DFT results

- Ge (space group Fd-3m), Ti substituting for Ge at the 90° Shockley partial, Burgers vector 1/6⟨112⟩, line along ⟨110⟩, glide plane (111), core structure: glide set, with the double-period reconstruction, one defect per 16.1 Å of line: r²SCAN (remark: this method missed its lab check in Si) binding energy to the dislocation (positive if they attract, Fermi level 0.02 eV above the valence band) 1.03 eV, binding energy to the dislocation (positive if they attract, Fermi level 0.24 eV above the valence band) 1.19 eV
- SiC (space group F-43m), B_Si substitutional defect at a 90° Shockley partial with C core, Burgers vector 1/6⟨112⟩, line along ⟨110⟩, glide plane (111), core structure: glide set, with the double-period reconstruction, one defect per 12.3 Å of line: HSE06 on r2SCAN geometries (remark: the same calculation in r2SCAN missed its lab check in Si) binding energy to the dislocation (positive if they attract, Fermi level 0.55 eV above the valence band) 1.77 eV, binding energy to the dislocation (positive if they attract, Fermi level 2.23 eV above the valence band) 0.54 eV
- BAs (space group F-43m), interstitial O at the As core of the 90° Shockley partial, Burgers vector 1/6⟨112⟩, line along ⟨110⟩, glide plane (111), core structure: glide set, with the double-period reconstruction, one defect per 13.5 Å of line: r²SCAN (remark: this method missed its lab check in Si; the clean core has a lower form, which was corrected for; the core shifts or is rebuilt, so it depends on the defects' spacing; includes the potential of a charged line, which depends on the cell) binding energy to the dislocation (positive if they attract, Fermi level 0.11 eV above the valence band) 2.16 eV, binding energy to the dislocation (positive if they attract, Fermi level 0.54 eV above the valence band) 2.26 eV
- Ta (space group Im-3m), Pd solute substituting for Ta at the edge dislocation with Burgers vector 1/2⟨111⟩, dislocation with b = 1/2⟨111⟩ lying along ⟨112⟩ in the (110) slip plane, defect–image distance 8.0 Å along the line: r2SCAN on PBEsol geometries (remark: this method missed its lab check) binding energy to the dislocation (positive if they attract) 0.33 eV
- GaAs (space group F-43m), vacancy on the Ga sublattice at the As core of the Lomer edge dislocation, Burgers vector 1/2⟨110⟩, line along ⟨110⟩, glide plane (001), core structure: 5/7 ring, one defect per 16.0 Å of line: dielectric-dependent r2SCAN hybrid on r2SCAN geometries (remark: the same calculation in r2SCAN missed its lab check in Si; includes the potential of a charged line, which depends on the cell; the crystal between the cell's cores is strongly sheared) binding energy to the dislocation (positive if they attract, Fermi level 47% of the way up the gap, charge -1 at the core and -2 in the bulk) 1.84 eV
- Si (space group Fd-3m), Cd substituting for Si at the 30° Shockley partial, Burgers vector 1/6⟨112⟩, line along ⟨110⟩, glide plane (111), core structure: glide set, with its core atoms paired along the line, one defect per 15.4 Å of line: HSE06 on r2SCAN geometries (remark: the same calculation in r2SCAN missed its lab check) binding energy to the dislocation (positive if they attract, Fermi level 0.16 eV above the valence band) 1.25 eV, binding energy to the dislocation (positive if they attract, Fermi level 1.11 eV above the valence band) 0.70 eV
- InP (space group F-43m), substitutional Ni on the In site at the P core of the Lomer edge dislocation, Burgers vector 1/2⟨110⟩, line along ⟨110⟩, glide plane (001), core structure: 5/7 ring, one defect per 16.7 Å of line: r²SCAN (remark: this method missed its lab check in Si; includes the potential of a charged line, which depends on the cell; the crystal between the cell's cores is strongly sheared) binding energy to the dislocation (positive if they attract, charge -1) 0.89 eV
- AlN (space group P63mc), H_N at an (a+c)-type threading mixed dislocation, Burgers vector b = 1/3⟨11-23⟩, ξ ∥ [0001], glide plane (1-100), most stable core structure found, defect spacing of 10.0 Å along the dislocation line: r²SCAN (remark: this method missed its lab check in Si; the core shifts or is rebuilt, so it depends on the defects' spacing; may not be converged with the cell's size) binding energy to the dislocation (positive if they attract, charge +2) 3.61 eV, binding energy to the dislocation (positive if they attract, charge +1) 3.45 eV, binding energy to the dislocation (positive if they attract, charge 0) 3.84 eV, binding energy to the dislocation (positive if they attract, charge -1) 4.88 eV, binding energy to the dislocation (positive if they attract, charge -2) 6.53 eV